## Mn-for-Al substitution at the Σ7 [-111] (321) symmetrical tilt GB of NiAl (CsCl prototype), segregant areal density 3.26 nm^-2
r2SCAN + Landauer transport results
remark: this method missed its lab check on pure metals' clean boundaries; the functionals differ widely on the added resistance; what a magnetic solute adds depends strongly on the functional; may not be converged
Δγ_GB (specific resistance change from the clean GB): 0.045 fΩ m²
area-specific resistance: 0.784 fΩ m²
electron reflection coefficient R (mean): 45.1 %
area-normalized Landauer conductance: 0.5747 ×10¹⁵ S/m²

## quartz (silica) in P3_221, #154, Sn(Si)-Na(i), charge 0, spin 1/2, about C1 symmetry, nucleus: O with 1 Si at 1.59 Å, 1 Sn at 2.03 Å and 1 Na at 2.19 Å, 2.03 Å from the atom with the most spin
r2SCAN on HSE06 geometries results
e²qQ/h for ¹⁷O: -4.89 MHz
integrated spin magnetization in the atom's Voronoi volume: 0.026 electrons